Calculated properties

Task: estimate the r2SCAN, against HSE06's band edges result for Ga at an interstitial site in fergusonite NbLuO4 [C2/c].
Answer: donor energy level below the bottom of the conduction band 0.90 eV, acceptor ionization energy ΔEA from the valence band edge 4.57 eV and depth of the deepest CTL from the closest band edge 1.57 eV

Q: What does r2SCAN+rVV10 give for Er2Mg3In3 [Pmmm]?
A: The D_calc is 6.71 g/cm³, the energy above the convex hull of competing phases is 22 meV atom⁻¹ and the density of states at the Fermi level is 0.41 per eV per atom.

Task: estimate the r2SCAN+U result for triclinic GaCu16Sr7O24 [P1] (remark: the magnetic order is undecided).
Answer: net magnetization 0.02 μ_B/atom

Q: What does r2SCAN+rVV10 give for AgBiS2 [Pnma]?
A: The G is 9 GPa and the Young's modulus is 26 GPa.

Task: estimate the r2SCAN+rVV10 result for rhombohedral Sb2Te3.
Answer: area-normalized exfoliation energy 20.4 meV/Å² and exfoliation energy E_exf (dispersion term omitted) 5.53 meV/Å²

Q: What does HSE06 give for FeCrTeO6 [P42nm]?
A: The calculated direct band gap is 2.81 eV and the calculated band gap with SOC is 2.81 eV.

Task: estimate the HSEsol result for triclinic Ga15InCu16Te16S16 [P1].
Answer: calculated band gap 1.66 eV

Task: estimate the r²SCAN result for the orthorhombic Ga2SiSe (0 1 0) surface [Pna2_1].
Answer: surface energy σ 0.63 J/m2

Q: What does r2SCAN+rVV10 give for monoclinic Au3LaSi2 [C2/m]?
A: The G is 33 GPa and the Young's modulus is 91 GPa.

Q: What does HSE06 give for rhombohedral MgPbO3 [R3c]?
A: The ΔHf is -1.58 eV per atom.

Task: estimate the r²SCAN result for monoclinic Hf5ScN5 [C2/m].
Answer: ΔHf -1.82 eV per atom

Q: What does r2SCAN+U give for LuVO3 [Pnma]?
A: The net magnetization is 0.40 μ_B/atom.